Relaxed structures from a DFT study of cleavage through a sheet of interstitial H in the (10-10) plane of GaN (P63mc); wurtzite structure, 12.09 H per nm² or 2 per primitive cell of the plane, neutral cell, cut between atomic planes 1.84 Å apart, with Ga and N outermost on both sides

They can include metastable forms, forms that only their symmetry keeps from distorting, and reference structures, such as a clean host or a free molecule. Many lattices were held, and may come from another functional. Learned potentials proposed many of the starting structures, and made any amorphous part.

A slab (8 Ga, 2 H and 8 N atoms), relaxed in r2SCAN with the first 4 atoms held:
18
Lattice="3.1874 0 0 0 5.1918 0 0 0 21.7" pbc="T T F"
N 0 0.64 9.93
Ga 0 2.595 9.93
N 0 3.235 11.771
Ga 0 5.191 11.771
N 0 3.224 6.278
Ga 0 5.019 6.522
Ga 1.594 2.603 7.077
N 1.594 0.65 7.155
N 1.594 3.215 9.016
Ga 1.594 5.156 9.055
N 1.594 0.644 12.689
Ga 1.594 2.605 12.701
N 1.594 3.239 14.536
Ga 1.594 5.176 14.512
N 0 0.679 15.39
Ga 0 2.656 15.524
H 0 0.321 16.345
H 0 3.109 17.016

A periodic cell of the crystal with a sheet of the guest (8 Ga, 2 H and 8 N atoms), relaxed in r2SCAN with its height free:
18
Lattice="3.1874 0 0 0 5.1918 0 0 0 11.6672" pbc="T T T"
H 0.949 5.036 0.044
N 0.092 2.871 1.079
Ga 0.277 4.801 1.43
Ga 1.714 2.274 2.069
N 1.874 0.348 2.272
N 1.666 3.04 3.957
Ga 1.723 5.003 4.093
N 0.119 0.509 4.947
Ga 0.073 2.461 4.939
N 0.012 3.224 6.805
Ga 0.008 5.184 6.784
N 1.592 0.693 7.626
Ga 1.604 2.649 7.783
Ga 1.466 0.165 9.455
N 1.56 3.437 9.674
N 3.034 0.98 10.158
Ga 3.165 2.833 10.673
H 3.101 0.557 11.081

A periodic cell of the crystal with a sheet of the guest (8 Ga, 2 H and 8 N atoms), relaxed in r2SCAN with its height free:
18
Lattice="3.1874 0 0 0 5.1918 0 0 0 11.2284" pbc="T T T"
H 1.644 2.112 0.087
N 0.071 3.234 0.972
Ga 0.073 5.165 0.97
N 1.665 0.614 1.943
Ga 1.666 2.6 1.96
N 1.663 3.204 3.797
Ga 1.664 5.16 3.774
N 0.07 0.602 4.705
Ga 0.069 2.555 4.713
N 0.068 3.196 6.549
Ga 0.068 5.151 6.547
N 1.662 0.6 7.47
Ga 1.662 2.553 7.465
N 1.659 3.2 9.297
Ga 1.66 5.14 9.31
N 0.066 0.56 10.259
Ga 0.064 2.591 10.251
H 1.682 1.4 11.156

A periodic cell of the crystal with a sheet of the guest (8 Ga, 2 H and 8 N atoms), relaxed in r2SCAN with its height free:
18
Lattice="3.1874 0 0 0 5.1918 0 0 0 12.0466" pbc="T T T"
H 0.028 2.069 0.878
Ga 0.028 4.461 1.277
N 0.028 2.563 1.764
N 1.622 0.035 2.246
Ga 1.622 1.965 2.597
Ga 1.622 4.846 4.179
N 1.622 2.913 4.305
N 0.028 0.439 5.051
Ga 0.028 2.406 5.241
Ga 0.028 0.074 6.96
N 0.028 3.319 6.999
N 1.622 0.855 7.811
Ga 1.622 2.823 7.958
Ga 1.622 0.463 9.691
N 1.622 3.708 9.732
N 0.028 1.27 10.541
Ga 0.028 3.313 10.809
H 0.028 0.773 11.439
